With AM05, we obtain for TiCr3N4 (space group Pm-3m) (remark: not the ground state; doubtful: it includes the strain energy of another functional's geometry) an enthalpy of mixing ΔH_mix from the Fm-3m end members TiN and CrN of -39.28 meV/atom.